Computed values

Within r2SCAN+U+rVV10, copper vanadium oxide (Cu₂VO₅) (P2₁/c, #14) is found to have a largest site-resolved magnetic moment of 0.65 μB, a volume magnetization μ0M of 0.00 T and an energy by which FM order is favored over the best competing order of -7.2 meV per magnetic atom.
Within r2SCAN+rVV10, TmNiI (P-3m1) (remark: 4f moments left out; the magnetic order is undecided) is found to have a largest site-resolved magnetic moment of 0.14 μB, a volume magnetization μ0M of 0.02 T, a magnitude of the spin polarisation of the Fermi-level density of states of 66 % and an energy by which FM order is favored over the best competing order of 0.0 meV per magnetic atom.
wolframite-type manganese molybdate was studied in DFT-HSE06, where its largest site-resolved magnetic moment equals 4.15 μB, its volume magnetization μ0M equals 0.00 T and its energy by which FM order is favored over the best competing order equals -13 meV per magnetic atom.
ScFeSi2 (Cmce) was studied in DFT-r2SCAN (remark: the magnetic order is undecided), where its largest site-resolved magnetic moment equals 1.84 μB, its volume magnetization μ0M equals 0.01 T, its magnitude of the spin polarisation of the Fermi-level density of states equals 11 % and its energy by which FM order is favored over the best competing order equals -11 meV per magnetic atom.
Within DFT-r2SCAN, FeSi-type cobalt monogermanide (remark: the magnetic order is undecided) is found to have a largest site-resolved magnetic moment of 0.50 μB, a volume magnetization μ0M of 0.00 T, a magnitude of the spin polarisation of the Fermi-level density of states of 0.00 % and an energy by which FM order is favored over the best competing order of -3 meV per magnetic atom.
Within r2SCAN+U, titanium vanadium oxide (Ti₆VO₁₂) (P1, #1) is found to have a largest site-resolved magnetic moment of 1.49 μB, a volume magnetization μ0M of 0.30 T and an energy by which FM order is favored over the best competing order of 5 meV per magnetic atom.
vanadium oxide (V₂₅O₃₂) (P1, #1) was studied in r2SCAN+U, where its largest site-resolved magnetic moment equals 2.12 μB, its volume magnetization μ0M equals 0.00 T and its energy by which FM order is favored over the best competing order equals -125 meV per magnetic atom.
Co₅Ir₃ intermetallic (C2/c, #15) was studied in DFT-r2SCAN, where its largest site-resolved magnetic moment equals 2.01 μB, its volume magnetization μ0M equals 1.29 T, its magnitude of the spin polarisation of the Fermi-level density of states equals 24 % and its energy by which FM order is favored over the best competing order equals 86 meV per magnetic atom.